First-principles data

## sinoite (disilicon dinitride oxide), hydrogen at an interstitial site next to a vacant silicon site
DFT-HSE06 results
remark: v_Si–H_i(-3) may not be converged; shallow levels aren't counted
lowest stable charge: -3 e

## silicon dioxide (C222₁, orthorhombic), (110)-oriented surface, outermost layer O, subsurface Si
DFT-r2SCAN results
outer atoms move out from slab middle (O): -0.14 Å

## ZrSr₂O₄ (Pbam, orthorhombic), (111)-oriented surface, outermost layer 2 O, subsurface SrO
DFT-r2SCAN results
filled surface states above valence top: 0.29 eV
empty surface states below conduction bottom: 0.56 eV
tensile surface stress averaged over directions: -0.1 N/m

## Cd₃O₂S (Cc, monoclinic), hydrogen at an interstitial site
DFT-HSE06 results
transition level above valence band (+1/0): 1.13 eV
transition level below conduction band (+1/0): 0.01 eV

## In₂CuAgS₄ (I-42m, tetragonal), (001)-oriented surface, outermost layer half a layer of AgCu, subsurface 2 S, from the bulk band edges
DFT-r2SCAN results
electron affinity: 4.75 eV

## wolframite-type scandium orthotantalate (P2/c, monoclinic), tantalum self-interstitial, in the growth environment that most promotes this defect
r²SCAN with HSE06 band edges results
formation energy with Fermi level at valence band top (charge +5): -15.03 eV
formation energy with Fermi level at valence band top (charge +4): -11.66 eV
formation energy with Fermi level at valence band top (charge +3): -8.29 eV
formation energy with Fermi level at valence band top (charge +2): -4.45 eV
formation energy with Fermi level at valence band top (charge +1): -0.49 eV
formation energy with Fermi level at valence band top (charge 0): 3.99 eV

## Bi₆MgO₁₆S₂ (C2, monoclinic), (001)-oriented surface, outermost layer half a layer of O, subsurface O
DFT-r2SCAN results
mean surface energy: 0.61 J/m²
mean tensile surface stress averaged over directions: 0.1 N/m

## monoclinic yttrium oxytungstate
DFT-r2SCAN results
nearest neighbours (W–O): 1.84 Å
nearest neighbours (Y–O): 2.24 Å

## ZnBa₂F₆ (I4/mmm, tetragonal), fluorine-site oxygen, Wyckoff 4c, x = 0, y = 0.5, z = 0
r²SCAN with HSE06 band edges results
emission width at 300 K (electron capture at charge 0): 0.72 eV

## Dy2ZnS4 (Pnma), Sm on Dy's site, site 4c at 0.23 0.25 0.49, in the growth that favours it most
r²SCAN with HSE06 band edges results
formation energy with Fermi level at valence band top (charge +2): 0.46 eV
formation energy with Fermi level at valence band top (charge 0): 0.13 eV

## SnBeAg₂Se₄ (I-42m, tetragonal), vacant silver site
DD-RSH-CAM results
transition level above valence band (0/-1): 0.05 eV
transition level below conduction band (0/-1): 0.85 eV

## Ti₃CO₃ (P2₁/m, monoclinic), (10-1)-oriented surface, outermost layer O, subsurface O and 3 Ti
DFT-r2SCAN results
outer atoms move out from slab middle (O): -0.15 Å

## reidite (zirconium orthosilicate), zirconium-site cerium
r²SCAN with HSE06 band edges results
unpaired electrons (charge 0): 0.00
unpaired electrons (charge -1): 1

## diamond cubic elemental silicon, substitutional nickel
r²SCAN with HSE06 band edges results
remark: further charges may be stable
emission width at 300 K (hole capture at charge -1): 0.22 eV

## ordered CdSnAs₀.₅P₁.₅ (C2, monoclinic), phosphorus-site oxygen, 2b (0 0.75 0.5), allowed μi giving the lowest defect E_form
r²SCAN+rVV10 with HSE06 band edges results
remark: further charges may be stable
formation energy with Fermi level at valence band top (charge +1): 1.17 eV
formation energy with Fermi level at valence band top (charge 0): 1.96 eV
formation energy with Fermi level at valence band top (charge -1): 2.63 eV

## RhTeI (C2/m)
DFT-HSE06 results
calculated layer band gap: 1.78 eV

## tin hypothiodiphosphate (R-3, rhombohedral)
r²SCAN+rVV10 results
exfoliation energy: 14.2 meV/Å²
exfoliation energy: 54 meV/atom
layer ionisation energy: 5.97 eV

## C₂₂H₂₄CuN₄O₄ (P-1, triclinic), (111)-oriented surface, outermost layer half a layer of H, subsurface half a layer of H and H, from the bulk band edges
DFT-HSE06 results
ionization potential: 6.51 eV

## Li2AuSn2 (I41/amd), (103) surface, ending in Li over Li and AuSn2
DFT-r2SCAN results
outer atoms move out from slab middle (Li): -0.32 Å

## Mn₂Hf (P6₃/mmc, hexagonal), (0001)-oriented surface, outermost layer half a layer of Mn, subsurface Hf
DFT-r2SCAN results
tensile surface stress averaged over directions: 0.4 N/m

## sodium zinc orthophosphate (P2₁/c, monoclinic), zinc-site lithium
r²SCAN with HSE06 band edges results
remark: further charges may be stable
transition level above valence band (0/-1): 1.97 eV
transition level below conduction band (0/-1): 3.90 eV

## Hg0.867Pd0.133Se (F-43m), random alloy
r²SCAN+rVV10 results
mean sizes of spin moments in atomic spheres (Pd): 0.17 μB

## ZrSi₂O₆ (C2/c, monoclinic), silicon-on-zirconium antisite defect, in the growth environment that most promotes this defect
r²SCAN with HSE06 band edges results
remark: further charges may be stable
formation energy with Fermi level in mid gap: 2.03 eV

## Y₃ONS₂ (C2/m, monoclinic), vacant sulfur site, Wyck. 4i, x/a = 0.22, y/b = 0, z/c = 0.15
DD-RSH-CAM results
remark: further charges may be stable
transition level above valence band (+2/+1): 1.93 eV
transition level below conduction band (+2/+1): 1.87 eV
transition level above valence band (+1/0): 2.90 eV
transition level below conduction band (+1/0): 0.90 eV